crystal & space group & system & method & remark & result \\
\hline
α-quartz GeO$_2$ & - & Pd interstitial migration, q=0 & RPA+ on r²SCAN's orbitals & this method missed its lab check & diffusion barrier along [0 0 1] 0.34 eV \\
monoclinic intermetallic IrPtBi$_4$ & P2/m, #10 & - & r²SCAN+rVV10 & - & energy per unit area required to peel a layer from the bulk 59.7 meV/Å^2; layer exfoliation energy (ΔE$_{exf}$) 267 meV per atom; interlayer binding energy for an energetically more favourable stacking 60.5 meV/Å^2; monolayer DOS at E$_F$ 0.65 per eV per atom; work function of the layer 4.01 eV \\